Relaxed structures from a DFT study of an adlayer of atomic P on Al/Ru-terminated RuAl(110)

They can include metastable forms and reference structures, such as a clean host or a free molecule. Learned potentials proposed many of the starting structures, and made any amorphous part.

A slab (Al32P10Ru32), relaxed in rev-vdW-DF2 with the first 32 atoms held:
74
Lattice="10.3674 0 0 -3.4558 9.7744 0 0 0 22.5" pbc="T T F"
Ru 0.864 1.222 6
Al 3.456 1.222 6
Ru 6.048 1.222 6
Al 8.639 1.222 6
Al 0 3.665 6
Ru 2.592 3.665 6
Al 5.184 3.665 6
Ru 7.776 3.665 6
Ru -0.864 6.109 6
Al 1.728 6.109 6
Ru 4.32 6.109 6
Al 6.912 6.109 6
Al -1.728 8.553 6
Ru 0.864 8.553 6
Al 3.456 8.553 6
Ru 6.048 8.553 6
Al 0 0 8.116
Ru 2.592 0 8.116
Al 5.184 0 8.116
Ru 7.776 0 8.116
Ru -0.864 2.444 8.116
Al 1.728 2.444 8.116
Ru 4.32 2.444 8.116
Al 6.912 2.444 8.116
Al -1.728 4.887 8.116
Ru 0.864 4.887 8.116
Al 3.456 4.887 8.116
Ru 6.048 4.887 8.116
Ru -2.592 7.331 8.116
Al 0 7.331 8.116
Ru 2.592 7.331 8.116
Al 5.184 7.331 8.116
Ru 0.861 1.217 10.216
Al 3.476 1.228 10.227
Al 8.649 1.215 10.223
Al 5.184 3.644 10.227
Al 0 3.687 10.227
Ru 2.592 3.665 10.215
Ru 7.776 3.665 10.188
Al 1.708 6.102 10.227
Ru 4.323 6.114 10.216
Al 6.902 6.116 10.223
Al 3.466 8.546 10.223
Al -1.738 8.56 10.223
Ru 0.864 8.553 10.188
Ru 6.06 1.213 10.251
Ru -0.877 6.118 10.252
Ru 6.048 8.553 10.268
Al 1.74 2.461 12.148
Al 3.444 4.87 12.148
Al 6.959 2.517 12.231
Al 8.592 4.814 12.231
Al 0.054 7.4 12.231
Al 1.675 9.705 12.231
Al 0.002 0.003 12.308
Al 5.181 7.328 12.308
Ru 7.774 0.001 12.541
Ru 9.502 2.434 12.477
Ru 6.049 4.897 12.477
Ru -2.591 7.33 12.541
Ru 2.601 7.335 12.477
Ru -0.873 9.77 12.477
Ru 4.406 2.382 12.62
Ru 0.777 4.949 12.62
P 6.097 1.187 14.206
P 2.695 1.684 14.219
P 0.69 3.103 14.219
P 4.494 4.228 14.219
P 2.488 5.646 14.219
P -0.914 6.144 14.205
P 8.433 1.464 14.298
P 7.118 5.866 14.297
P -1.43 8.439 14.297
P 3.159 8.666 14.297

A slab (Al32P10Ru32), relaxed in rev-vdW-DF2 with the first 32 atoms held:
74
Lattice="10.3674 0 0 -3.4558 9.7744 0 0 0 22.5" pbc="T T F"
Ru 0.864 1.222 6
Al 3.456 1.222 6
Ru 6.048 1.222 6
Al 8.639 1.222 6
Al 0 3.665 6
Ru 2.592 3.665 6
Al 5.184 3.665 6
Ru 7.776 3.665 6
Ru -0.864 6.109 6
Al 1.728 6.109 6
Ru 4.32 6.109 6
Al 6.912 6.109 6
Al -1.728 8.553 6
Ru 0.864 8.553 6
Al 3.456 8.553 6
Ru 6.048 8.553 6
Al 0 0 8.116
Ru 2.592 0 8.116
Al 5.184 0 8.116
Ru 7.776 0 8.116
Ru -0.864 2.444 8.116
Al 1.728 2.444 8.116
Ru 4.32 2.444 8.116
Al 6.912 2.444 8.116
Al -1.728 4.887 8.116
Ru 0.864 4.887 8.116
Al 3.456 4.887 8.116
Ru 6.048 4.887 8.116
Ru -2.592 7.331 8.116
Al 0 7.331 8.116
Ru 2.592 7.331 8.116
Al 5.184 7.331 8.116
Ru 0.861 1.224 10.247
Al 3.449 1.217 10.241
Ru 6.045 1.224 10.247
Al 8.633 1.217 10.241
Al -0.026 3.652 10.234
Al 5.158 3.652 10.234
Ru -0.872 6.086 10.206
Al 1.739 6.11 10.2
Ru 4.311 6.086 10.206
Al 6.923 6.11 10.2
Al -1.708 8.56 10.227
Ru 0.883 8.561 10.197
Al 3.476 8.56 10.227
Ru 6.067 8.561 10.197
Ru 2.583 3.671 10.254
Ru 7.766 3.671 10.254
Al 0.018 7.337 12.116
Al 5.202 7.337 12.116
Al 1.66 2.473 12.235
Al 6.843 2.473 12.235
Al -3.398 9.725 12.223
Al 1.786 9.725 12.223
Al 3.43 4.902 12.315
Al 8.613 4.902 12.315
Ru 0.839 4.905 12.483
Ru 6.023 4.905 12.483
Ru -2.579 7.306 12.479
Ru 2.604 7.306 12.479
Ru 4.249 2.425 12.613
Ru 9.433 2.425 12.613
Ru -0.825 9.773 12.589
Ru 4.359 9.773 12.589
P 0.108 3.7 14.233
P 5.293 3.699 14.233
P 1.05 6.647 14.177
P 6.234 6.646 14.177
P -1.052 7.933 14.174
P 4.131 7.933 14.173
P 4.312 0.653 14.378
P 9.495 0.653 14.378
P 2.504 1.716 14.376
P 7.688 1.716 14.376

A slab (Al32P10Ru32), relaxed in rev-vdW-DF2 with the first 32 atoms held:
74
Lattice="10.3674 0 0 -3.4558 9.7744 0 0 0 22.5" pbc="T T F"
Ru 0.864 1.222 6
Al 3.456 1.222 6
Ru 6.048 1.222 6
Al 8.639 1.222 6
Al 0 3.665 6
Ru 2.592 3.665 6
Al 5.184 3.665 6
Ru 7.776 3.665 6
Ru -0.864 6.109 6
Al 1.728 6.109 6
Ru 4.32 6.109 6
Al 6.912 6.109 6
Al -1.728 8.553 6
Ru 0.864 8.553 6
Al 3.456 8.553 6
Ru 6.048 8.553 6
Al 0 0 8.116
Ru 2.592 0 8.116
Al 5.184 0 8.116
Ru 7.776 0 8.116
Ru -0.864 2.444 8.116
Al 1.728 2.444 8.116
Ru 4.32 2.444 8.116
Al 6.912 2.444 8.116
Al -1.728 4.887 8.116
Ru 0.864 4.887 8.116
Al 3.456 4.887 8.116
Ru 6.048 4.887 8.116
Ru -2.592 7.331 8.116
Al 0 7.331 8.116
Ru 2.592 7.331 8.116
Al 5.184 7.331 8.116
Ru 0.861 1.214 10.204
Al 3.467 1.207 10.217
Ru 6.038 1.221 10.248
Al 8.634 1.222 10.249
Al -0.025 3.666 10.244
Ru 2.582 3.667 10.192
Al 5.184 3.663 10.217
Ru 7.768 3.665 10.234
Al 1.707 6.115 10.227
Ru 4.314 6.116 10.183
Al 6.924 6.1 10.218
Al -1.705 8.537 10.227
Ru 0.896 8.552 10.232
Al 3.466 8.585 10.235
Ru 6.062 8.555 10.207
Ru -0.862 6.101 10.266
Al 1.68 2.463 12.135
Al 3.409 4.907 12.126
Al 5.208 7.357 12.134
Al 6.833 2.49 12.22
Al -3.405 9.731 12.207
Al 5.193 0.017 12.328
Al 8.566 4.827 12.299
Al 0.086 7.388 12.276
Ru 4.26 2.459 12.505
Ru 5.986 4.913 12.501
Ru -2.572 7.298 12.503
Ru 2.643 7.342 12.515
Ru -0.835 9.759 12.47
Ru 7.78 0.042 12.574
Ru 9.469 2.411 12.566
Ru 0.813 4.944 12.557
P 4.495 4.136 14.15
P 2.72 1.697 14.159
P 0.679 3.195 14.221
P 2.391 5.696 14.217
P -0.87 6.127 14.205
P 6.218 6.609 14.187
P 4.135 8.055 14.205
P 9.393 0.686 14.337
P -1.308 8.331 14.271
P 7.68 1.903 14.396

A slab (Al32P12Ru32), relaxed in rev-vdW-DF2 with the first 32 atoms held:
76
Lattice="10.3674 0 0 -3.4558 9.7744 0 0 0 22.5" pbc="T T F"
Ru 0.864 1.222 6
Al 3.456 1.222 6
Ru 6.048 1.222 6
Al 8.639 1.222 6
Al 0 3.665 6
Ru 2.592 3.665 6
Al 5.184 3.665 6
Ru 7.776 3.665 6
Ru -0.864 6.109 6
Al 1.728 6.109 6
Ru 4.32 6.109 6
Al 6.912 6.109 6
Al -1.728 8.553 6
Ru 0.864 8.553 6
Al 3.456 8.553 6
Ru 6.048 8.553 6
Al 0 0 8.116
Ru 2.592 0 8.116
Al 5.184 0 8.116
Ru 7.776 0 8.116
Ru -0.864 2.444 8.116
Al 1.728 2.444 8.116
Ru 4.32 2.444 8.116
Al 6.912 2.444 8.116
Al -1.728 4.887 8.116
Ru 0.864 4.887 8.116
Al 3.456 4.887 8.116
Ru 6.048 4.887 8.116
Ru -2.592 7.331 8.116
Al 0 7.331 8.116
Ru 2.592 7.331 8.116
Al 5.184 7.331 8.116
Al 3.427 1.22 10.203
Ru 6.038 1.228 10.16
Al 8.644 1.206 10.207
Al 0.004 3.664 10.232
Ru 2.591 3.666 10.239
Al 5.175 3.692 10.203
Ru 7.784 3.659 10.21
Al 1.731 6.106 10.231
Al 6.906 6.096 10.22
Ru 0.872 8.546 10.211
Ru 6.065 8.54 10.239
Al -1.717 8.563 10.22
Al 3.472 8.553 10.207
Ru 0.858 1.223 10.273
Ru -0.863 6.108 10.27
Ru 4.317 6.114 10.272
Al 5.165 0.034 12.091
Al 6.872 2.45 12.092
Al 8.581 4.791 12.228
Al 0.071 7.418 12.228
Al 1.777 2.501 12.252
Al 3.42 4.822 12.252
Al 5.227 7.396 12.276
Al 6.864 9.711 12.277
Ru 7.731 0.032 12.528
Ru 4.351 2.422 12.49
Ru -2.566 7.313 12.543
Ru 2.588 0.055 12.571
Ru 9.512 2.387 12.555
Ru 0.831 4.912 12.615
Ru 5.995 4.874 12.571
Ru 2.648 7.343 12.554
P 4.132 0.845 14.25
P 0.91 1.206 14.201
P 7.889 1.88 14.197
P -0.87 6.114 14.234
P 4.35 6.073 14.2
P 2.586 9.042 14.197
P 5.764 3.154 14.25
P 7.16 5.935 14.345
P -1.48 8.375 14.346
P 0.34 3.371 14.354
P 2.12 5.887 14.354
P 4.658 9.534 14.869

A slab (Al32P12Ru32), relaxed in rev-vdW-DF2 with the first 32 atoms held:
76
Lattice="10.3674 0 0 -3.4558 9.7744 0 0 0 22.5" pbc="T T F"
Ru 0.864 1.222 6
Al 3.456 1.222 6
Ru 6.048 1.222 6
Al 8.639 1.222 6
Al 0 3.665 6
Ru 2.592 3.665 6
Al 5.184 3.665 6
Ru 7.776 3.665 6
Ru -0.864 6.109 6
Al 1.728 6.109 6
Ru 4.32 6.109 6
Al 6.912 6.109 6
Al -1.728 8.553 6
Ru 0.864 8.553 6
Al 3.456 8.553 6
Ru 6.048 8.553 6
Al 0 0 8.116
Ru 2.592 0 8.116
Al 5.184 0 8.116
Ru 7.776 0 8.116
Ru -0.864 2.444 8.116
Al 1.728 2.444 8.116
Ru 4.32 2.444 8.116
Al 6.912 2.444 8.116
Al -1.728 4.887 8.116
Ru 0.864 4.887 8.116
Al 3.456 4.887 8.116
Ru 6.048 4.887 8.116
Ru -2.592 7.331 8.116
Al 0 7.331 8.116
Ru 2.592 7.331 8.116
Al 5.184 7.331 8.116
Al 3.459 1.214 10.223
Al 8.641 1.22 10.227
Al -0.032 3.661 10.216
Al 5.151 3.665 10.228
Ru 7.747 3.663 10.222
Ru -0.87 6.115 10.171
Al 1.728 6.098 10.197
Al 6.889 6.116 10.184
Ru 0.904 8.547 10.222
Al 3.498 8.546 10.227
Al -1.699 8.585 10.208
Ru 6.078 8.558 10.235
Ru 0.861 1.232 10.254
Ru 6.052 1.218 10.262
Ru 2.568 3.659 10.252
Ru 4.315 6.104 10.269
Al 8.597 4.925 12.105
Al -0.009 7.333 12.112
Al 1.638 2.469 12.243
Al 6.85 2.498 12.216
Al 5.275 7.379 12.243
Al -3.356 9.746 12.234
Al 1.82 9.702 12.218
Al 3.379 4.82 12.27
Ru 0.802 4.908 12.538
Ru 6.032 4.964 12.549
Ru -2.536 7.322 12.481
Ru 4.269 2.435 12.621
Ru 9.417 2.45 12.635
Ru 2.633 7.251 12.555
Ru 4.419 9.749 12.623
Ru -0.785 9.769 12.582
P -0.813 4.182 14.208
P 7.555 5.743 14.25
P 4.358 6.086 14.195
P 0.999 6.766 14.219
P -1.239 8.145 14.235
P 5.175 3.694 14.305
P 3.708 8.351 14.329
P 4.344 0.652 14.359
P 9.595 0.71 14.394
P 2.535 1.72 14.377
P 7.722 1.697 14.364
P 1.254 4.657 14.881

A slab (Al32P12Ru32), relaxed in rev-vdW-DF2 with the first 32 atoms held:
76
Lattice="10.3674 0 0 -3.4558 9.7744 0 0 0 22.5" pbc="T T F"
Ru 0.864 1.222 6
Al 3.456 1.222 6
Ru 6.048 1.222 6
Al 8.639 1.222 6
Al 0 3.665 6
Ru 2.592 3.665 6
Al 5.184 3.665 6
Ru 7.776 3.665 6
Ru -0.864 6.109 6
Al 1.728 6.109 6
Ru 4.32 6.109 6
Al 6.912 6.109 6
Al -1.728 8.553 6
Ru 0.864 8.553 6
Al 3.456 8.553 6
Ru 6.048 8.553 6
Al 0 0 8.116
Ru 2.592 0 8.116
Al 5.184 0 8.116
Ru 7.776 0 8.116
Ru -0.864 2.444 8.116
Al 1.728 2.444 8.116
Ru 4.32 2.444 8.116
Al 6.912 2.444 8.116
Al -1.728 4.887 8.116
Ru 0.864 4.887 8.116
Al 3.456 4.887 8.116
Ru 6.048 4.887 8.116
Ru -2.592 7.331 8.116
Al 0 7.331 8.116
Ru 2.592 7.331 8.116
Al 5.184 7.331 8.116
Ru 0.864 1.222 10.249
Al 3.456 1.222 10.188
Ru 6.048 1.222 10.249
Al 8.639 1.222 10.188
Al 0 3.666 10.21
Ru 2.592 3.665 10.249
Al 5.184 3.666 10.21
Ru 7.776 3.666 10.249
Ru -0.864 6.109 10.249
Al 1.728 6.109 10.188
Ru 4.319 6.109 10.249
Al 6.911 6.109 10.188
Al -1.728 8.553 10.209
Ru 0.864 8.553 10.249
Al 3.456 8.553 10.209
Ru 6.047 8.553 10.249
Al 1.677 2.479 12.202
Al 6.861 2.48 12.202
Al -1.678 4.852 12.203
Al 3.505 4.851 12.203
Al -0.05 7.367 12.202
Al 5.133 7.366 12.202
Al -3.406 9.739 12.201
Al 1.778 9.74 12.201
Ru 2.621 0.043 12.589
Ru 7.805 0.043 12.589
Ru 4.289 2.4 12.59
Ru 9.472 2.4 12.591
Ru 0.895 4.931 12.59
Ru 6.078 4.931 12.59
Ru 2.561 7.289 12.588
Ru 7.745 7.289 12.588
P 0.001 3.665 14.253
P 5.183 3.666 14.253
P -1.737 8.559 14.252
P 3.451 8.556 14.252
P 4.312 0.611 14.369
P 9.498 0.613 14.369
P 2.596 1.833 14.37
P 7.777 1.83 14.37
P 2.588 5.506 14.37
P 7.771 5.503 14.369
P 0.865 6.717 14.37
P 6.051 6.719 14.37

A slab (Al32P14Ru32), relaxed in rev-vdW-DF2 with the first 32 atoms held:
78
Lattice="10.3674 0 0 -3.4558 9.7744 0 0 0 22.5" pbc="T T F"
Ru 0.864 1.222 6
Al 3.456 1.222 6
Ru 6.048 1.222 6
Al 8.639 1.222 6
Al 0 3.665 6
Ru 2.592 3.665 6
Al 5.184 3.665 6
Ru 7.776 3.665 6
Ru -0.864 6.109 6
Al 1.728 6.109 6
Ru 4.32 6.109 6
Al 6.912 6.109 6
Al -1.728 8.553 6
Ru 0.864 8.553 6
Al 3.456 8.553 6
Ru 6.048 8.553 6
Al 0 0 8.116
Ru 2.592 0 8.116
Al 5.184 0 8.116
Ru 7.776 0 8.116
Ru -0.864 2.444 8.116
Al 1.728 2.444 8.116
Ru 4.32 2.444 8.116
Al 6.912 2.444 8.116
Al -1.728 4.887 8.116
Ru 0.864 4.887 8.116
Al 3.456 4.887 8.116
Ru 6.048 4.887 8.116
Ru -2.592 7.331 8.116
Al 0 7.331 8.116
Ru 2.592 7.331 8.116
Al 5.184 7.331 8.116
Ru 0.853 1.195 10.236
Al 3.429 1.226 10.213
Ru 6.014 1.245 10.195
Al 8.621 1.219 10.221
Al 0.009 3.646 10.239
Ru 2.586 3.67 10.242
Al 5.171 3.69 10.213
Ru 7.784 3.662 10.232
Al 1.749 6.107 10.239
Ru 4.341 6.129 10.235
Al 6.934 6.098 10.229
Al -1.71 8.536 10.23
Ru 0.871 8.546 10.232
Al 3.453 8.572 10.222
Ru 6.048 8.553 10.198
Ru -0.843 6.094 10.255
Al 5.116 0.073 12.116
Al 6.82 2.483 12.115
Al 1.708 2.404 12.17
Al -1.67 4.804 12.202
Al 3.486 4.92 12.17
Al 0.099 7.304 12.202
Al 5.214 7.448 12.223
Al 6.809 9.706 12.226
Ru 7.67 0.076 12.543
Ru 7.753 7.347 12.51
Ru 9.532 2.354 12.566
Ru 4.22 2.515 12.62
Ru 0.863 4.889 12.642
Ru 6.052 4.901 12.636
Ru 2.687 7.335 12.567
Ru -0.874 9.766 12.636
P 0.805 0.924 14.202
P 7.869 1.936 14.204
P 4.581 6.266 14.202
P 2.527 9.043 14.204
P 4.129 0.803 14.323
P 5.804 3.173 14.323
P 2.649 3.626 14.297
P 7.591 5.645 14.308
P -1.064 8.067 14.307
P 0.459 3.112 14.491
P -0.415 5.794 14.504
P 2.406 5.862 14.493
P 7.096 7.812 14.755
P 4.57 9.598 14.899

A slab (Al32P14Ru32), relaxed in rev-vdW-DF2 with the first 32 atoms held:
78
Lattice="10.3674 0 0 -3.4558 9.7744 0 0 0 22.5" pbc="T T F"
Ru 0.864 1.222 6
Al 3.456 1.222 6
Ru 6.048 1.222 6
Al 8.639 1.222 6
Al 0 3.665 6
Ru 2.592 3.665 6
Al 5.184 3.665 6
Ru 7.776 3.665 6
Ru -0.864 6.109 6
Al 1.728 6.109 6
Ru 4.32 6.109 6
Al 6.912 6.109 6
Al -1.728 8.553 6
Ru 0.864 8.553 6
Al 3.456 8.553 6
Ru 6.048 8.553 6
Al 0 0 8.116
Ru 2.592 0 8.116
Al 5.184 0 8.116
Ru 7.776 0 8.116
Ru -0.864 2.444 8.116
Al 1.728 2.444 8.116
Ru 4.32 2.444 8.116
Al 6.912 2.444 8.116
Al -1.728 4.887 8.116
Ru 0.864 4.887 8.116
Al 3.456 4.887 8.116
Ru 6.048 4.887 8.116
Ru -2.592 7.331 8.116
Al 0 7.331 8.116
Ru 2.592 7.331 8.116
Al 5.184 7.331 8.116
Al 3.446 1.22 10.22
Ru 6.044 1.22 10.203
Al 8.647 1.216 10.213
Al 0.011 3.66 10.223
Ru 2.592 3.665 10.243
Al 5.173 3.67 10.223
Ru 7.776 3.665 10.213
Ru -0.86 6.11 10.202
Al 1.739 6.11 10.22
Al 6.905 6.114 10.213
Al 3.464 8.55 10.222
Al -1.735 8.555 10.222
Ru 0.864 8.552 10.228
Ru 6.048 8.552 10.236
Ru 0.865 1.22 10.276
Ru 4.319 6.109 10.276
Al 6.904 2.449 12.106
Al -1.72 4.881 12.105
Al -0.031 7.34 12.125
Al 1.758 9.764 12.125
Al 5.202 7.406 12.212
Al 6.895 9.698 12.211
Al 1.75 2.485 12.26
Al 3.434 4.844 12.26
Ru 7.801 0.095 12.61
Ru -0.831 2.407 12.634
Ru 4.294 2.405 12.562
Ru 0.889 4.925 12.562
Ru 6.015 4.921 12.633
Ru 7.75 7.233 12.615
Ru 2.676 7.374 12.688
Ru -0.947 9.73 12.689
P 4.166 0.593 14.239
P 0.758 1.082 14.218
P 5.882 3.235 14.198
P -0.698 4.094 14.195
P 4.428 6.245 14.218
P 1.02 6.737 14.238
P 7.832 1.8 14.346
P 7.724 5.523 14.345
P -1.114 7.971 14.328
P 2.843 9.134 14.327
P 6.318 7.477 14.618
P 5.778 9.625 14.607
P 3.843 2.7 14.914
P 1.339 4.63 14.915

A slab (Al32P16Ru32), relaxed in rev-vdW-DF2 with the first 32 atoms held:
80
Lattice="10.3674 0 0 -3.4558 9.7744 0 0 0 22.5" pbc="T T F"
Ru 0.864 1.222 6
Al 3.456 1.222 6
Ru 6.048 1.222 6
Al 8.639 1.222 6
Al 0 3.665 6
Ru 2.592 3.665 6
Al 5.184 3.665 6
Ru 7.776 3.665 6
Ru -0.864 6.109 6
Al 1.728 6.109 6
Ru 4.32 6.109 6
Al 6.912 6.109 6
Al -1.728 8.553 6
Ru 0.864 8.553 6
Al 3.456 8.553 6
Ru 6.048 8.553 6
Al 0 0 8.116
Ru 2.592 0 8.116
Al 5.184 0 8.116
Ru 7.776 0 8.116
Ru -0.864 2.444 8.116
Al 1.728 2.444 8.116
Ru 4.32 2.444 8.116
Al 6.912 2.444 8.116
Al -1.728 4.887 8.116
Ru 0.864 4.887 8.116
Al 3.456 4.887 8.116
Ru 6.048 4.887 8.116
Ru -2.592 7.331 8.116
Al 0 7.331 8.116
Ru 2.592 7.331 8.116
Al 5.184 7.331 8.116
Ru 0.864 1.226 10.231
Al 3.465 1.224 10.215
Ru 6.048 1.226 10.23
Al 8.649 1.224 10.216
Al -0.001 3.663 10.222
Ru 2.587 3.664 10.238
Al 5.183 3.663 10.222
Ru 7.771 3.664 10.239
Ru -0.864 6.113 10.23
Al 1.738 6.111 10.216
Ru 4.319 6.113 10.231
Al 6.921 6.111 10.216
Al -1.729 8.551 10.222
Ru 0.859 8.551 10.238
Al 3.455 8.55 10.223
Ru 6.043 8.551 10.238
Al 1.673 2.461 12.2
Al 6.856 2.459 12.2
Al -1.701 4.88 12.182
Al 3.482 4.878 12.183
Al -0.055 7.348 12.198
Al 5.129 7.347 12.2
Al -3.43 9.765 12.182
Al 1.754 9.766 12.181
Ru 2.566 0.084 12.55
Ru 7.751 0.083 12.551
Ru 4.249 2.449 12.63
Ru 9.432 2.45 12.63
Ru 0.839 4.97 12.551
Ru 6.023 4.97 12.551
Ru 2.52 7.337 12.631
Ru 7.706 7.337 12.629
P 4.246 0.624 14.334
P 9.43 0.625 14.336
P 0.495 3.344 14.276
P 5.679 3.345 14.275
P 2.519 5.511 14.335
P 7.703 5.512 14.335
P -1.23 8.231 14.275
P 3.952 8.232 14.276
P 2.729 3.019 14.513
P 7.911 3.022 14.508
P 1.001 7.908 14.511
P 6.185 7.907 14.513
P 2.096 0.736 14.85
P 7.281 0.737 14.85
P 5.552 5.624 14.849
P 0.369 5.623 14.851

A slab (Al32P16Ru32), relaxed in rev-vdW-DF2 with the first 32 atoms held:
80
Lattice="10.3674 0 0 -3.4558 9.7744 0 0 0 22.5" pbc="T T F"
Ru 0.864 1.222 6
Al 3.456 1.222 6
Ru 6.048 1.222 6
Al 8.639 1.222 6
Al 0 3.665 6
Ru 2.592 3.665 6
Al 5.184 3.665 6
Ru 7.776 3.665 6
Ru -0.864 6.109 6
Al 1.728 6.109 6
Ru 4.32 6.109 6
Al 6.912 6.109 6
Al -1.728 8.553 6
Ru 0.864 8.553 6
Al 3.456 8.553 6
Ru 6.048 8.553 6
Al 0 0 8.116
Ru 2.592 0 8.116
Al 5.184 0 8.116
Ru 7.776 0 8.116
Ru -0.864 2.444 8.116
Al 1.728 2.444 8.116
Ru 4.32 2.444 8.116
Al 6.912 2.444 8.116
Al -1.728 4.887 8.116
Ru 0.864 4.887 8.116
Al 3.456 4.887 8.116
Ru 6.048 4.887 8.116
Ru -2.592 7.331 8.116
Al 0 7.331 8.116
Ru 2.592 7.331 8.116
Al 5.184 7.331 8.116
Ru 0.863 1.202 10.232
Al 3.453 1.227 10.222
Ru 6.047 1.249 10.216
Al 8.648 1.226 10.225
Al 0.001 3.645 10.226
Ru 2.584 3.666 10.231
Al 5.175 3.672 10.207
Ru 7.779 3.67 10.248
Ru -0.865 6.089 10.232
Al 1.725 6.114 10.222
Ru 4.319 6.136 10.216
Al 6.92 6.113 10.225
Al -1.727 8.532 10.226
Ru 0.857 8.553 10.231
Al 3.447 8.559 10.207
Ru 6.051 8.557 10.248
Al 5.202 0.101 12.164
Al 1.673 2.377 12.177
Al 6.909 2.459 12.212
Al -1.701 4.879 12.211
Al 3.474 4.988 12.164
Al -0.055 7.265 12.177
Al 5.181 7.346 12.212
Al -3.429 9.766 12.211
Ru 7.71 0.025 12.498
Ru 0.939 4.859 12.527
Ru 5.982 4.912 12.498
Ru -0.789 9.746 12.527
Ru 4.221 2.526 12.592
Ru 2.493 7.414 12.592
Ru -0.874 2.481 12.692
Ru -2.602 7.368 12.692
P 2.616 3.537 14.218
P 0.888 8.424 14.218
P 8.997 0.831 14.319
P 5.774 3.215 14.278
P 7.269 5.718 14.32
P 4.046 8.102 14.278
P 3.917 0.912 14.396
P 2.189 5.799 14.396
P 1.608 0.443 14.577
P 8.549 3.841 14.636
P -0.12 5.33 14.577
P 6.822 8.728 14.636
P 6.841 0.4 14.75
P 0.628 2.43 14.666
P 5.113 5.287 14.75
P -1.1 7.317 14.666

A slab (Al32P16Ru32), relaxed in rev-vdW-DF2 with the first 32 atoms held:
80
Lattice="10.3674 0 0 -3.4558 9.7744 0 0 0 22.5" pbc="T T F"
Ru 0.864 1.222 6
Al 3.456 1.222 6
Ru 6.048 1.222 6
Al 8.639 1.222 6
Al 0 3.665 6
Ru 2.592 3.665 6
Al 5.184 3.665 6
Ru 7.776 3.665 6
Ru -0.864 6.109 6
Al 1.728 6.109 6
Ru 4.32 6.109 6
Al 6.912 6.109 6
Al -1.728 8.553 6
Ru 0.864 8.553 6
Al 3.456 8.553 6
Ru 6.048 8.553 6
Al 0 0 8.116
Ru 2.592 0 8.116
Al 5.184 0 8.116
Ru 7.776 0 8.116
Ru -0.864 2.444 8.116
Al 1.728 2.444 8.116
Ru 4.32 2.444 8.116
Al 6.912 2.444 8.116
Al -1.728 4.887 8.116
Ru 0.864 4.887 8.116
Al 3.456 4.887 8.116
Ru 6.048 4.887 8.116
Ru -2.592 7.331 8.116
Al 0 7.331 8.116
Ru 2.592 7.331 8.116
Al 5.184 7.331 8.116
Ru 0.863 1.226 10.231
Al 3.465 1.225 10.214
Ru 6.047 1.226 10.23
Al 8.649 1.225 10.214
Al -0.002 3.664 10.223
Ru 2.586 3.666 10.239
Al 5.181 3.663 10.223
Ru 7.769 3.666 10.239
Ru -0.865 6.114 10.231
Al 1.736 6.111 10.216
Ru 4.319 6.113 10.231
Al 6.92 6.111 10.216
Al -1.73 8.551 10.221
Ru 0.858 8.551 10.238
Al 3.454 8.551 10.221
Ru 6.042 8.551 10.238
Al 1.67 2.461 12.199
Al 6.854 2.46 12.199
Al -1.703 4.882 12.182
Al 3.481 4.881 12.182
Al -0.057 7.349 12.198
Al 5.128 7.349 12.198
Al -3.431 9.764 12.182
Al 1.753 9.764 12.181
Ru 2.565 0.085 12.545
Ru 7.749 0.084 12.542
Ru 4.247 2.454 12.624
Ru 9.43 2.455 12.623
Ru 0.837 4.973 12.559
Ru 6.02 4.972 12.559
Ru 2.519 7.335 12.635
Ru 7.703 7.333 12.633
P 4.241 0.632 14.324
P 9.423 0.636 14.323
P 0.496 3.337 14.275
P 5.679 3.336 14.276
P 2.524 5.505 14.346
P 7.707 5.505 14.348
P -1.232 8.238 14.272
P 3.953 8.239 14.271
P 2.735 3.036 14.502
P 7.92 3.045 14.502
P 0.995 7.892 14.516
P 6.181 7.893 14.518
P 2.091 0.731 14.843
P 7.27 0.727 14.836
P 0.375 5.632 14.861
P 5.557 5.634 14.858

A slab (Al32P16Ru32), relaxed in rev-vdW-DF2 with the first 32 atoms held:
80
Lattice="10.3674 0 0 -3.4558 9.7744 0 0 0 22.5" pbc="T T F"
Ru 0.864 1.222 6
Al 3.456 1.222 6
Ru 6.048 1.222 6
Al 8.639 1.222 6
Al 0 3.665 6
Ru 2.592 3.665 6
Al 5.184 3.665 6
Ru 7.776 3.665 6
Ru -0.864 6.109 6
Al 1.728 6.109 6
Ru 4.32 6.109 6
Al 6.912 6.109 6
Al -1.728 8.553 6
Ru 0.864 8.553 6
Al 3.456 8.553 6
Ru 6.048 8.553 6
Al 0 0 8.116
Ru 2.592 0 8.116
Al 5.184 0 8.116
Ru 7.776 0 8.116
Ru -0.864 2.444 8.116
Al 1.728 2.444 8.116
Ru 4.32 2.444 8.116
Al 6.912 2.444 8.116
Al -1.728 4.887 8.116
Ru 0.864 4.887 8.116
Al 3.456 4.887 8.116
Ru 6.048 4.887 8.116
Ru -2.592 7.331 8.116
Al 0 7.331 8.116
Ru 2.592 7.331 8.116
Al 5.184 7.331 8.116
Ru 0.869 1.241 10.227
Al 3.459 1.232 10.219
Ru 6.04 1.211 10.232
Al 8.638 1.223 10.217
Al -0.006 3.665 10.199
Al 5.187 3.657 10.218
Ru 7.767 3.666 10.229
Ru -0.86 6.13 10.228
Al 1.73 6.119 10.219
Ru 4.312 6.098 10.232
Al 6.909 6.11 10.217
Al 3.46 8.544 10.218
Al -1.732 8.552 10.2
Ru 6.039 8.552 10.229
Ru 2.598 3.678 10.261
Ru 0.871 8.565 10.262
Al 5.201 0.027 12.222
Al 0.01 0.061 12.157
Al 6.885 2.384 12.178
Al 1.718 2.471 12.207
Al -1.718 4.947 12.157
Al 3.47 4.914 12.223
Al 5.155 7.27 12.178
Al -0.009 7.358 12.208
Ru 2.539 0.023 12.521
Ru 0.811 4.91 12.522
Ru 6.101 4.869 12.531
Ru 4.375 9.756 12.53
Ru 9.41 2.502 12.559
Ru 7.682 7.39 12.56
Ru 4.326 2.513 12.652
Ru 2.596 7.401 12.654
P 3.744 0.969 14.311
P 0.54 3.223 14.288
P 7.945 3.537 14.296
P 2.013 5.857 14.314
P -1.188 8.111 14.289
P 6.213 8.424 14.294
P 9.153 0.894 14.389
P 7.426 5.78 14.389
P 1.469 1.075 14.488
P -0.262 5.964 14.486
P 6.775 0.539 14.561
P 5.867 2.602 14.561
P 3.318 4.01 14.632
P 5.045 5.424 14.561
P 4.138 7.487 14.564
P 1.593 8.898 14.631
